Relaxed structures from a DFT study of an adlayer of EtCp on Co/Si-terminated CoSi2(110)

They can include metastable forms and reference structures, such as a clean host or a free molecule. Learned potentials proposed many of the starting structures, and made any amorphous part.

A slab (C7Co30H9Si60), relaxed in rev-vdW-DF2 with the first 54 atoms held:
106
Lattice="11.3475 0 0 -3.7825 10.6985 0 0 0 27.5" pbc="T T F"
Co 0 0 6
Si 6.935 0.446 6
Si 9.456 1.337 6
Co 5.043 1.783 6
Si 0.63 2.229 6
Si 3.152 3.12 6
Co -1.261 3.566 6
Si 5.674 4.012 6
Si 8.195 4.904 6
Co 3.783 5.349 6
Si -0.63 5.795 6
Si 1.891 6.687 6
Co -2.522 7.132 6
Si 4.413 7.578 6
Si 6.935 8.47 6
Co 2.522 8.915 6
Si -1.891 9.361 6
Si 0.63 10.253 6
Si 1.261 0.446 7.891
Co 8.195 0.892 7.891
Si 3.783 1.337 7.891
Si 6.304 2.229 7.891
Co 1.891 2.675 7.891
Si 8.826 3.12 7.891
Si 0 4.012 7.891
Co 6.935 4.458 7.891
Si 2.522 4.904 7.891
Si 5.043 5.795 7.891
Co 0.63 6.241 7.891
Si 7.565 6.687 7.891
Si -1.261 7.578 7.891
Co 5.674 8.024 7.891
Si 1.261 8.47 7.891
Si 3.782 9.361 7.891
Co -0.63 9.807 7.891
Si 6.304 10.253 7.891
Co 0 0 9.783
Si 6.935 0.446 9.783
Si 9.456 1.337 9.783
Co 5.043 1.783 9.783
Si 0.63 2.229 9.783
Si 3.152 3.12 9.783
Co -1.261 3.566 9.783
Si 5.674 4.012 9.783
Si 8.195 4.904 9.783
Co 3.783 5.349 9.783
Si -0.63 5.795 9.783
Si 1.891 6.687 9.783
Co -2.522 7.132 9.783
Si 4.413 7.578 9.783
Si 6.935 8.47 9.783
Co 2.522 8.915 9.783
Si -1.891 9.361 9.783
Si 0.63 10.253 9.783
Co 8.2 0.884 11.625
Co 0.611 6.251 11.623
Co 5.659 8.013 11.606
Co -0.627 9.798 11.607
Si 1.255 0.406 11.697
Si 3.802 1.292 11.668
Si 6.297 2.202 11.721
Co 1.894 2.665 11.725
Si 8.839 3.105 11.687
Si -0.015 4.028 11.692
Co 6.939 4.471 11.71
Si 2.496 4.938 11.666
Si 4.993 5.81 11.738
Si 7.569 6.727 11.692
Si -1.28 7.587 11.709
Si 1.271 8.479 11.685
Si 3.772 9.351 11.684
Si 6.309 10.233 11.704
Si 3.262 3.165 13.365
Si 6.964 0.459 13.537
Si 0.513 2.136 13.468
Si 5.734 4.044 13.511
Si 8.306 4.991 13.463
Si 1.842 6.704 13.52
Co 2.526 8.916 13.542
Si 9.422 1.296 13.573
Co -1.26 3.567 13.56
Si -0.603 5.837 13.583
Co -2.543 7.219 13.585
Si 4.442 7.583 13.559
Si 6.785 8.389 13.598
Si -1.756 9.423 13.589
Si 0.611 10.208 13.552
Co 7.578 10.601 13.581
Co 5.02 1.785 13.658
Co 3.732 5.337 13.7
C 3.828 2.537 15.349
C 3.285 3.986 15.347
C 5.259 2.613 15.543
C 5.658 4.062 15.483
C 4.398 4.891 15.617
H 2.283 4.152 15.749
H 3.2 1.743 15.755
H 6.54 4.384 16.047
H 5.834 1.882 16.11
H 2.798 7.334 16.142
H 5.2 6.68 16.476
C 4.399 5.954 16.698
C 3.092 6.684 16.979
H 2.263 5.985 17.169
H 4.721 5.433 17.624
H 3.202 7.318 17.87

A slab (C7Co30H9Si60), relaxed in rev-vdW-DF2 with the first 54 atoms held:
106
Lattice="11.3475 0 0 -3.7825 10.6985 0 0 0 27.5" pbc="T T F"
Co 0 0 6
Si 6.935 0.446 6
Si 9.456 1.337 6
Co 5.043 1.783 6
Si 0.63 2.229 6
Si 3.152 3.12 6
Co -1.261 3.566 6
Si 5.674 4.012 6
Si 8.195 4.904 6
Co 3.783 5.349 6
Si -0.63 5.795 6
Si 1.891 6.687 6
Co -2.522 7.132 6
Si 4.413 7.578 6
Si 6.935 8.47 6
Co 2.522 8.915 6
Si -1.891 9.361 6
Si 0.63 10.253 6
Si 1.261 0.446 7.891
Co 8.195 0.892 7.891
Si 3.783 1.337 7.891
Si 6.304 2.229 7.891
Co 1.891 2.675 7.891
Si 8.826 3.12 7.891
Si 0 4.012 7.891
Co 6.935 4.458 7.891
Si 2.522 4.904 7.891
Si 5.043 5.795 7.891
Co 0.63 6.241 7.891
Si 7.565 6.687 7.891
Si -1.261 7.578 7.891
Co 5.674 8.024 7.891
Si 1.261 8.47 7.891
Si 3.782 9.361 7.891
Co -0.63 9.807 7.891
Si 6.304 10.253 7.891
Co 0 0 9.783
Si 6.935 0.446 9.783
Si 9.456 1.337 9.783
Co 5.043 1.783 9.783
Si 0.63 2.229 9.783
Si 3.152 3.12 9.783
Co -1.261 3.566 9.783
Si 5.674 4.012 9.783
Si 8.195 4.904 9.783
Co 3.783 5.349 9.783
Si -0.63 5.795 9.783
Si 1.891 6.687 9.783
Co -2.522 7.132 9.783
Si 4.413 7.578 9.783
Si 6.935 8.47 9.783
Co 2.522 8.915 9.783
Si -1.891 9.361 9.783
Si 0.63 10.253 9.783
Co 8.173 0.89 11.592
Co 1.899 2.686 11.621
Co 6.936 4.442 11.627
Co 5.666 8.03 11.624
Si 1.241 0.473 11.687
Si 3.79 1.387 11.703
Si 6.266 2.229 11.737
Si 8.839 3.106 11.703
Si -0.009 3.999 11.707
Si 2.545 4.907 11.694
Si 5.046 5.79 11.691
Co 0.634 6.236 11.65
Si 7.558 6.679 11.688
Si -1.27 7.556 11.687
Si 1.293 8.436 11.699
Si 3.757 9.346 11.73
Co -0.613 9.814 11.729
Si 6.291 10.269 11.692
Si -2.046 9.321 13.431
Si 0.764 10.299 13.366
Si 7.038 0.488 13.517
Si -0.637 5.778 13.544
Si 1.91 6.657 13.53
Si 4.45 7.596 13.548
Co 11.308 0.043 13.556
Si 9.349 1.314 13.592
Si 0.713 2.258 13.574
Si 3.117 3.142 13.552
Co 10.096 3.527 13.574
Si 5.729 4.018 13.563
Si 8.165 4.852 13.561
Co 3.806 5.351 13.555
Co 8.803 7.105 13.556
Si 6.878 8.469 13.57
Co 5.043 1.76 13.72
Co 2.512 8.934 13.703
C 4.238 0.326 15.337
C 0.994 9.607 15.358
H 3.169 0.511 15.464
H 0.311 8.77 15.518
C 5.274 1.156 15.912
C 2.309 9.695 15.962
C 6.366 0.335 16.315
H 8.044 1.634 16.345
H 5.119 2.177 16.263
H 2.899 8.835 16.277
H 5.208 9.986 16.377
C 7.6 0.849 16.989
C 4.869 10.485 17.297
H 9.531 0.242 17.773
H 7.299 1.373 17.914
H 4.478 9.716 17.981

A slab (C7Co30H9Si60), relaxed in rev-vdW-DF2 with the first 54 atoms held:
106
Lattice="11.3475 0 0 -3.7825 10.6985 0 0 0 27.5" pbc="T T F"
Co 0 0 6
Si 6.935 0.446 6
Si 9.456 1.337 6
Co 5.043 1.783 6
Si 0.63 2.229 6
Si 3.152 3.12 6
Co -1.261 3.566 6
Si 5.674 4.012 6
Si 8.195 4.904 6
Co 3.783 5.349 6
Si -0.63 5.795 6
Si 1.891 6.687 6
Co -2.522 7.132 6
Si 4.413 7.578 6
Si 6.935 8.47 6
Co 2.522 8.915 6
Si -1.891 9.361 6
Si 0.63 10.253 6
Si 1.261 0.446 7.891
Co 8.195 0.892 7.891
Si 3.783 1.337 7.891
Si 6.304 2.229 7.891
Co 1.891 2.675 7.891
Si 8.826 3.12 7.891
Si 0 4.012 7.891
Co 6.935 4.458 7.891
Si 2.522 4.904 7.891
Si 5.043 5.795 7.891
Co 0.63 6.241 7.891
Si 7.565 6.687 7.891
Si -1.261 7.578 7.891
Co 5.674 8.024 7.891
Si 1.261 8.47 7.891
Si 3.782 9.361 7.891
Co -0.63 9.807 7.891
Si 6.304 10.253 7.891
Co 0 0 9.783
Si 6.935 0.446 9.783
Si 9.456 1.337 9.783
Co 5.043 1.783 9.783
Si 0.63 2.229 9.783
Si 3.152 3.12 9.783
Co -1.261 3.566 9.783
Si 5.674 4.012 9.783
Si 8.195 4.904 9.783
Co 3.783 5.349 9.783
Si -0.63 5.795 9.783
Si 1.891 6.687 9.783
Co -2.522 7.132 9.783
Si 4.413 7.578 9.783
Si 6.935 8.47 9.783
Co 2.522 8.915 9.783
Si -1.891 9.361 9.783
Si 0.63 10.253 9.783
Co 8.183 0.882 11.623
Co 1.891 2.665 11.613
Co 6.938 4.452 11.626
Co -0.642 9.818 11.622
Si 1.248 0.448 11.706
Si 3.793 1.344 11.687
Si 6.29 2.226 11.678
Si 8.831 3.113 11.7
Si -0.007 3.98 11.695
Si 2.54 4.857 11.665
Si 5.033 5.765 11.721
Co 0.637 6.238 11.717
Si 7.581 6.673 11.69
Si -1.276 7.598 11.691
Co 5.673 8.03 11.714
Si 1.241 8.51 11.669
Si 3.743 9.369 11.729
Si 6.316 10.28 11.69
Si 2.007 6.732 13.35
Si 6.943 0.44 13.531
Si 9.387 1.292 13.539
Co 5.05 1.786 13.545
Si 3.129 3.073 13.544
Si 5.7 4.023 13.539
Si -0.734 5.729 13.459
Si 4.483 7.606 13.536
Si 7.035 8.537 13.47
Si 0.577 10.277 13.541
Co 0.001 0.051 13.582
Si 0.723 2.276 13.576
Co 10.09 3.512 13.58
Si 8.152 4.877 13.568
Co -2.517 7.136 13.567
Si -1.839 9.392 13.583
Co 3.756 5.346 13.654
Co 2.491 8.907 13.7
C 2.544 6.066 15.328
C 1.994 7.512 15.302
C 4.366 7.596 15.519
C 3.967 6.147 15.559
C 3.1 8.422 15.615
H 1.905 5.268 15.709
H 0.992 7.68 15.708
H 8.02 0.366 16.053
H 4.534 5.408 16.125
H 5.24 7.909 16.096
H 1.997 10.004 16.559
C 2.935 9.447 16.719
C 4.093 10.415 16.929
H 5.043 9.889 17.111
H 2.794 8.865 17.654
H 7.679 0.362 17.797

A slab (C7Co30H9Si60), relaxed in rev-vdW-DF2 with the first 54 atoms held:
106
Lattice="11.3475 0 0 -3.7825 10.6985 0 0 0 27.5" pbc="T T F"
Co 0 0 6
Si 6.935 0.446 6
Si 9.456 1.337 6
Co 5.043 1.783 6
Si 0.63 2.229 6
Si 3.152 3.12 6
Co -1.261 3.566 6
Si 5.674 4.012 6
Si 8.195 4.904 6
Co 3.783 5.349 6
Si -0.63 5.795 6
Si 1.891 6.687 6
Co -2.522 7.132 6
Si 4.413 7.578 6
Si 6.935 8.47 6
Co 2.522 8.915 6
Si -1.891 9.361 6
Si 0.63 10.253 6
Si 1.261 0.446 7.891
Co 8.195 0.892 7.891
Si 3.783 1.337 7.891
Si 6.304 2.229 7.891
Co 1.891 2.675 7.891
Si 8.826 3.12 7.891
Si 0 4.012 7.891
Co 6.935 4.458 7.891
Si 2.522 4.904 7.891
Si 5.043 5.795 7.891
Co 0.63 6.241 7.891
Si 7.565 6.687 7.891
Si -1.261 7.578 7.891
Co 5.674 8.024 7.891
Si 1.261 8.47 7.891
Si 3.782 9.361 7.891
Co -0.63 9.807 7.891
Si 6.304 10.253 7.891
Co 0 0 9.783
Si 6.935 0.446 9.783
Si 9.456 1.337 9.783
Co 5.043 1.783 9.783
Si 0.63 2.229 9.783
Si 3.152 3.12 9.783
Co -1.261 3.566 9.783
Si 5.674 4.012 9.783
Si 8.195 4.904 9.783
Co 3.783 5.349 9.783
Si -0.63 5.795 9.783
Si 1.891 6.687 9.783
Co -2.522 7.132 9.783
Si 4.413 7.578 9.783
Si 6.935 8.47 9.783
Co 2.522 8.915 9.783
Si -1.891 9.361 9.783
Si 0.63 10.253 9.783
Co 8.214 0.879 11.623
Co 0.628 6.248 11.623
Co 5.668 8.032 11.612
Co -0.619 9.815 11.61
Si 1.255 0.409 11.692
Si 3.826 1.322 11.73
Si 6.331 2.193 11.665
Co 1.886 2.665 11.712
Si 8.841 3.103 11.693
Si -0.016 4.029 11.69
Co 6.933 4.47 11.72
Si 2.532 4.932 11.722
Si 5.024 5.84 11.666
Si 7.572 6.728 11.697
Si -1.265 7.594 11.705
Si 1.272 8.48 11.685
Si 3.77 9.356 11.688
Si 6.323 10.245 11.709
Si 5.562 3.982 13.357
Si 6.983 0.426 13.534
Si 0.523 2.149 13.466
Si 3.084 3.098 13.52
Si 8.31 4.988 13.464
Si 1.864 6.67 13.534
Co 2.517 8.914 13.547
Si 9.42 1.297 13.582
Co 10.084 3.564 13.564
Si -0.589 5.832 13.575
Co -2.529 7.217 13.582
Si 4.433 7.626 13.551
Si 6.817 8.411 13.584
Si -1.759 9.436 13.59
Si 0.603 10.244 13.556
Co 7.581 10.624 13.585
Co 5.086 1.806 13.663
Co 3.805 5.35 13.677
C 5.533 3.143 15.348
C 5.027 4.602 15.333
C 3.153 3.141 15.502
C 4.386 2.288 15.557
C 3.59 4.587 15.589
H 6.529 2.936 15.745
H 5.681 5.379 15.736
H 4.419 1.357 16.124
H 2.27 2.831 16.068
H 1.846 5.517 16.423
H 3.288 6.538 16.44
C 2.935 5.506 16.596
C 3.233 5.059 18.035
H 2.875 4.035 18.22
H 4.314 5.081 18.24
H 2.737 5.726 18.755

A slab (C7Co30H9Si60), relaxed in rev-vdW-DF2 with the first 54 atoms held:
106
Lattice="11.3475 0 0 -3.7825 10.6985 0 0 0 27.5" pbc="T T F"
Co 0 0 6
Si 6.935 0.446 6
Si 9.456 1.337 6
Co 5.043 1.783 6
Si 0.63 2.229 6
Si 3.152 3.12 6
Co -1.261 3.566 6
Si 5.674 4.012 6
Si 8.195 4.904 6
Co 3.783 5.349 6
Si -0.63 5.795 6
Si 1.891 6.687 6
Co -2.522 7.132 6
Si 4.413 7.578 6
Si 6.935 8.47 6
Co 2.522 8.915 6
Si -1.891 9.361 6
Si 0.63 10.253 6
Si 1.261 0.446 7.891
Co 8.195 0.892 7.891
Si 3.783 1.337 7.891
Si 6.304 2.229 7.891
Co 1.891 2.675 7.891
Si 8.826 3.12 7.891
Si 0 4.012 7.891
Co 6.935 4.458 7.891
Si 2.522 4.904 7.891
Si 5.043 5.795 7.891
Co 0.63 6.241 7.891
Si 7.565 6.687 7.891
Si -1.261 7.578 7.891
Co 5.674 8.024 7.891
Si 1.261 8.47 7.891
Si 3.782 9.361 7.891
Co -0.63 9.807 7.891
Si 6.304 10.253 7.891
Co 0 0 9.783
Si 6.935 0.446 9.783
Si 9.456 1.337 9.783
Co 5.043 1.783 9.783
Si 0.63 2.229 9.783
Si 3.152 3.12 9.783
Co -1.261 3.566 9.783
Si 5.674 4.012 9.783
Si 8.195 4.904 9.783
Co 3.783 5.349 9.783
Si -0.63 5.795 9.783
Si 1.891 6.687 9.783
Co -2.522 7.132 9.783
Si 4.413 7.578 9.783
Si 6.935 8.47 9.783
Co 2.522 8.915 9.783
Si -1.891 9.361 9.783
Si 0.63 10.253 9.783
Co 8.191 0.899 11.626
Co 1.886 2.683 11.608
Co 6.948 4.467 11.606
Co 0.648 6.229 11.625
Si 1.24 0.491 11.668
Si 3.789 1.379 11.697
Si 6.299 2.247 11.705
Si 8.838 3.129 11.684
Si -0.012 4.005 11.688
Si 2.54 4.895 11.709
Si 5.039 5.756 11.693
Si 7.611 6.672 11.732
Si -1.233 7.543 11.664
Co 5.668 8.011 11.712
Si 1.276 8.452 11.692
Si 3.769 9.377 11.688
Co -0.631 9.819 11.72
Si 6.312 10.28 11.721
Si -2 9.322 13.357
Si 9.428 1.324 13.538
Co 10.082 3.565 13.546
Si -0.579 5.773 13.536
Si 4.304 7.492 13.467
Si 6.869 8.436 13.52
Si 0.745 10.343 13.466
Si 6.969 0.484 13.573
Co 5.031 1.877 13.582
Si 0.649 2.272 13.551
Si 3.021 3.059 13.588
Si 5.817 4.09 13.592
Si 8.169 4.899 13.551
Co 3.802 5.266 13.585
Si 1.859 6.645 13.584
Co 2.519 8.914 13.562
Co -2.477 7.152 13.679
Co -3.759 10.694 13.661
C -2.017 8.503 15.334
C -2.561 9.948 15.349
C 6.958 8.423 15.501
C 8.219 7.594 15.592
C 7.358 9.87 15.554
H 1.852 0.046 15.748
H -1.016 8.325 15.736
H 6.079 8.098 16.067
H 6.785 10.605 16.12
H 7.481 5.759 16.424
H 9.241 5.909 16.451
C 8.304 6.471 16.6
C 8.234 7.007 18.038
H 7.299 7.559 18.215
H -2.274 7.686 18.248
H 8.279 6.178 18.759

A slab (C14Co30H18Si60), relaxed in rev-vdW-DF2 with the first 54 atoms held:
122
Lattice="11.3475 0 0 -3.7825 10.6985 0 0 0 27.5" pbc="T T F"
Co 0 0 6
Si 6.935 0.446 6
Si 9.456 1.337 6
Co 5.043 1.783 6
Si 0.63 2.229 6
Si 3.152 3.12 6
Co -1.261 3.566 6
Si 5.674 4.012 6
Si 8.195 4.904 6
Co 3.783 5.349 6
Si -0.63 5.795 6
Si 1.891 6.687 6
Co -2.522 7.132 6
Si 4.413 7.578 6
Si 6.935 8.47 6
Co 2.522 8.915 6
Si -1.891 9.361 6
Si 0.63 10.253 6
Si 1.261 0.446 7.891
Co 8.195 0.892 7.891
Si 3.783 1.337 7.891
Si 6.304 2.229 7.891
Co 1.891 2.675 7.891
Si 8.826 3.12 7.891
Si 0 4.012 7.891
Co 6.935 4.458 7.891
Si 2.522 4.904 7.891
Si 5.043 5.795 7.891
Co 0.63 6.241 7.891
Si 7.565 6.687 7.891
Si -1.261 7.578 7.891
Co 5.674 8.024 7.891
Si 1.261 8.47 7.891
Si 3.782 9.361 7.891
Co -0.63 9.807 7.891
Si 6.304 10.253 7.891
Co 0 0 9.783
Si 6.935 0.446 9.783
Si 9.456 1.337 9.783
Co 5.043 1.783 9.783
Si 0.63 2.229 9.783
Si 3.152 3.12 9.783
Co -1.261 3.566 9.783
Si 5.674 4.012 9.783
Si 8.195 4.904 9.783
Co 3.783 5.349 9.783
Si -0.63 5.795 9.783
Si 1.891 6.687 9.783
Co -2.522 7.132 9.783
Si 4.413 7.578 9.783
Si 6.935 8.47 9.783
Co 2.522 8.915 9.783
Si -1.891 9.361 9.783
Si 0.63 10.253 9.783
Co 6.956 4.438 11.606
Co -0.609 9.787 11.606
Si 1.296 0.408 11.662
Co 8.204 0.899 11.704
Si 3.8 1.312 11.673
Si 6.28 2.239 11.677
Co 1.896 2.686 11.704
Si 8.857 3.151 11.738
Si -0.012 4.031 11.652
Si 2.569 4.913 11.715
Si 5.078 5.757 11.662
Co 0.639 6.248 11.704
Si 7.582 6.661 11.673
Si -1.285 7.588 11.677
Co 5.679 8.035 11.704
Si 1.292 8.5 11.738
Si 3.77 9.38 11.652
Si 6.351 10.262 11.715
Si 6.835 0.414 13.428
Si 0.555 2.212 13.373
Si -0.731 5.763 13.427
Si 4.338 7.562 13.374
Si 9.403 1.315 13.515
Co 5.026 1.759 13.55
Si 3.248 3.176 13.472
Si 1.838 6.665 13.514
Si 7.03 8.525 13.473
Co 0.059 0.036 13.649
Si 5.762 3.973 13.57
Si 8.123 4.864 13.579
Co 8.809 7.108 13.55
Si -1.803 9.322 13.57
Si 0.558 10.214 13.578
Co -1.223 3.557 13.709
Co 3.841 5.386 13.65
Co 2.56 8.907 13.708
C 0.501 1.354 15.345
C 4.279 6.702 15.348
C -0.027 2.81 15.358
C 3.754 8.159 15.359
C 10.712 0.481 15.548
C 9.464 1.323 15.486
C 3.14 5.832 15.548
C 1.894 6.677 15.484
C 9.885 2.776 15.619
C 2.318 8.129 15.619
H 1.495 1.154 15.75
H 0.624 3.575 15.786
H 5.272 6.5 15.755
H 4.406 8.923 15.787
H 8.588 1.005 16.061
H 3.188 4.915 16.136
H 1.017 6.362 16.059
H 6.981 10.264 16.139
H 5.921 0.295 16.157
H -1.646 5.639 16.161
H 8.121 3.676 16.439
H 0.555 9.032 16.436
C 9.19 3.584 16.699
C 1.624 8.939 16.697
C -1.576 4.955 17.02
C 2.207 10.31 17.017
H -0.518 4.885 17.32
H 3.264 10.238 17.318
H 9.222 2.96 17.617
H 1.654 8.316 17.616
H 5.441 0.071 17.853
H 9.224 5.413 17.857

A slab (C14Co30H18Si60), relaxed in rev-vdW-DF2 with the first 54 atoms held:
122
Lattice="11.3475 0 0 -3.7825 10.6985 0 0 0 27.5" pbc="T T F"
Co 0 0 6
Si 6.935 0.446 6
Si 9.456 1.337 6
Co 5.043 1.783 6
Si 0.63 2.229 6
Si 3.152 3.12 6
Co -1.261 3.566 6
Si 5.674 4.012 6
Si 8.195 4.904 6
Co 3.783 5.349 6
Si -0.63 5.795 6
Si 1.891 6.687 6
Co -2.522 7.132 6
Si 4.413 7.578 6
Si 6.935 8.47 6
Co 2.522 8.915 6
Si -1.891 9.361 6
Si 0.63 10.253 6
Si 1.261 0.446 7.891
Co 8.195 0.892 7.891
Si 3.783 1.337 7.891
Si 6.304 2.229 7.891
Co 1.891 2.675 7.891
Si 8.826 3.12 7.891
Si 0 4.012 7.891
Co 6.935 4.458 7.891
Si 2.522 4.904 7.891
Si 5.043 5.795 7.891
Co 0.63 6.241 7.891
Si 7.565 6.687 7.891
Si -1.261 7.578 7.891
Co 5.674 8.024 7.891
Si 1.261 8.47 7.891
Si 3.782 9.361 7.891
Co -0.63 9.807 7.891
Si 6.304 10.253 7.891
Co 0 0 9.783
Si 6.935 0.446 9.783
Si 9.456 1.337 9.783
Co 5.043 1.783 9.783
Si 0.63 2.229 9.783
Si 3.152 3.12 9.783
Co -1.261 3.566 9.783
Si 5.674 4.012 9.783
Si 8.195 4.904 9.783
Co 3.783 5.349 9.783
Si -0.63 5.795 9.783
Si 1.891 6.687 9.783
Co -2.522 7.132 9.783
Si 4.413 7.578 9.783
Si 6.935 8.47 9.783
Co 2.522 8.915 9.783
Si -1.891 9.361 9.783
Si 0.63 10.253 9.783
Co 8.186 0.877 11.599
Co 1.888 2.688 11.621
Co 0.621 6.227 11.599
Co 5.671 8.037 11.621
Si 1.248 0.467 11.679
Si 3.779 1.38 11.696
Si 6.282 2.204 11.712
Si 8.864 3.07 11.697
Si -0.028 3.986 11.739
Co 6.951 4.449 11.724
Si 2.527 4.915 11.687
Si 5.03 5.816 11.679
Si 7.562 6.729 11.696
Si -1.283 7.554 11.712
Si 1.299 8.419 11.697
Si 3.755 9.335 11.739
Co -0.614 9.798 11.724
Si 6.309 10.264 11.686
Si 5.552 3.963 13.442
Si 8.325 4.934 13.364
Si -2.013 9.312 13.442
Si 0.76 10.283 13.364
Co 11.335 0.023 13.546
Si 7.04 0.477 13.516
Co 3.77 5.372 13.546
Si -0.525 5.827 13.515
Si 9.403 1.296 13.565
Si 0.69 2.25 13.568
Si 3.08 3.142 13.572
Si 1.838 6.645 13.565
Si 4.472 7.6 13.568
Si 6.863 8.492 13.572
Co 5.033 1.746 13.696
Co 10.072 3.572 13.708
Co 8.816 7.095 13.696
Co 2.507 8.921 13.708
C 8.511 4.213 15.345
C 0.945 9.562 15.345
C 4.242 0.295 15.362
C 8.025 5.644 15.361
H 3.178 0.515 15.476
H 7.799 3.392 15.457
H 6.961 5.864 15.476
H 0.233 8.741 15.458
C 5.299 1.064 15.977
C 9.824 4.23 15.957
C -2.265 6.413 15.976
C 2.258 9.578 15.957
H 8.184 1.268 16.295
H 5.196 2.098 16.307
H -0.98 3.338 16.267
H 0.619 6.616 16.293
H -2.369 7.447 16.306
H 2.802 8.687 16.267
C 6.355 0.198 16.361
C -1.21 5.548 16.361
H 1.293 4.242 16.615
H 5.076 9.59 16.613
C 7.626 0.639 17.019
C 0.061 5.99 17.018
C 0.974 4.854 17.473
C 4.757 10.201 17.472
H 7.381 1.307 17.864
H -0.184 6.659 17.862
H 1.879 5.253 17.952
H 5.662 10.601 17.951
H 0.47 4.196 18.199
H 4.254 9.543 18.198

A slab (C14Co30H18Si60), relaxed in rev-vdW-DF2 with the first 54 atoms held:
122
Lattice="11.3475 0 0 -3.7825 10.6985 0 0 0 27.5" pbc="T T F"
Co 0 0 6
Si 6.935 0.446 6
Si 9.456 1.337 6
Co 5.043 1.783 6
Si 0.63 2.229 6
Si 3.152 3.12 6
Co -1.261 3.566 6
Si 5.674 4.012 6
Si 8.195 4.904 6
Co 3.783 5.349 6
Si -0.63 5.795 6
Si 1.891 6.687 6
Co -2.522 7.132 6
Si 4.413 7.578 6
Si 6.935 8.47 6
Co 2.522 8.915 6
Si -1.891 9.361 6
Si 0.63 10.253 6
Si 1.261 0.446 7.891
Co 8.195 0.892 7.891
Si 3.783 1.337 7.891
Si 6.304 2.229 7.891
Co 1.891 2.675 7.891
Si 8.826 3.12 7.891
Si 0 4.012 7.891
Co 6.935 4.458 7.891
Si 2.522 4.904 7.891
Si 5.043 5.795 7.891
Co 0.63 6.241 7.891
Si 7.565 6.687 7.891
Si -1.261 7.578 7.891
Co 5.674 8.024 7.891
Si 1.261 8.47 7.891
Si 3.782 9.361 7.891
Co -0.63 9.807 7.891
Si 6.304 10.253 7.891
Co 0 0 9.783
Si 6.935 0.446 9.783
Si 9.456 1.337 9.783
Co 5.043 1.783 9.783
Si 0.63 2.229 9.783
Si 3.152 3.12 9.783
Co -1.261 3.566 9.783
Si 5.674 4.012 9.783
Si 8.195 4.904 9.783
Co 3.783 5.349 9.783
Si -0.63 5.795 9.783
Si 1.891 6.687 9.783
Co -2.522 7.132 9.783
Si 4.413 7.578 9.783
Si 6.935 8.47 9.783
Co 2.522 8.915 9.783
Si -1.891 9.361 9.783
Si 0.63 10.253 9.783
Co 6.923 4.475 11.604
Co -0.642 9.824 11.604
Si 1.238 0.417 11.727
Co 8.185 0.878 11.707
Si 3.802 1.334 11.674
Si 6.287 2.253 11.671
Co 1.879 2.671 11.704
Si 8.797 3.151 11.665
Si -0.054 4.003 11.725
Si 2.536 4.884 11.653
Si 5.02 5.766 11.727
Co 0.62 6.227 11.707
Si 7.585 6.684 11.674
Si -1.278 7.602 11.671
Co 5.662 8.02 11.704
Si 1.233 8.5 11.665
Si 3.729 9.352 11.725
Si 6.318 10.234 11.653
Si 9.524 1.361 13.377
Si 3.255 3.153 13.435
Si 1.959 6.71 13.377
Si 7.037 8.502 13.435
Si 6.842 0.385 13.49
Co 5.061 1.807 13.545
Si 0.685 2.263 13.518
Si 8.111 4.94 13.548
Si -0.723 5.734 13.49
Co -2.504 7.156 13.545
Si 4.467 7.612 13.518
Si 0.546 10.289 13.549
Si 5.748 4.04 13.574
Si -1.817 9.389 13.574
Co 11.317 0.022 13.668
Co 10.019 3.532 13.694
Co 3.752 5.372 13.668
Co 2.454 8.881 13.694
C 9.57 2.174 15.341
C 2.006 7.523 15.342
C 10.159 0.742 15.359
C 2.594 6.091 15.359
C 0.24 0.862 15.544
C 0.596 2.327 15.488
C 4.023 6.211 15.544
C 4.378 7.676 15.488
C -0.693 3.116 15.62
C 3.09 8.465 15.619
H 8.565 2.315 15.746
H 1 7.664 15.746
H 1.996 5.29 15.793
H 5.778 10.639 15.793
H 0.842 0.149 16.108
H 1.462 2.666 16.066
H 4.625 5.498 16.108
H 5.245 8.015 16.066
H 5.158 0.103 16.169
H 8.94 5.452 16.169
H 0.012 4.921 16.542
H 3.795 10.27 16.542
C -0.751 4.146 16.733
C 3.032 9.495 16.732
C 9.254 4.813 17.006
C 1.69 10.162 17.007
H 8.458 4.073 17.182
H 0.894 9.422 17.182
H -0.417 3.621 17.653
H 3.367 8.97 17.652
H 5.542 0.096 17.905
H 9.323 5.445 17.904
